Task: estimate the PBEsol result for MnSeTe (space group P21/c).
Answer: ΔE_f -0.2 eV atom⁻¹

Q: What does MACE-MPA-0 (machine-learned potential) give for ordered In₀.₅Ga₀.₂₅Al₀.₂₅Sb (space group #115)?
A: The softest optical mode frequency at q = 0 (negative if unstable) is 42.62 1/cm.

Task: estimate the PBE+U result for K₂NaFeF₆ (potassium sodium iron fluoride) (space group #225).
Answer: average volume per atom 15 Å^3/atom

Q: What does PBEsol give for InGa2N3 (space group P3m1)?
A: The directionally averaged hole effective mass (harmonic mean) is 0.290 m_0.